First-principles data

lanthanum vanadium oxide (La2VO5) [P21/m]; r2SCAN+U (remark: the magnetic order is undecided); net moment: 0.12 μB per atom
scandium aluminum phosphide (ScAlP) [P3m1]; r2SCAN+rVV10; net moment: 0.00 μB per atom
Nb2 O6 Se1 [C2/c]; r2SCAN+rVV10; net moment: 0.00 μB per atom
sodium osmium vanadium oxide (Na2OsVO6) [C2/m]; HSE; net moment: 0.00 μB per atom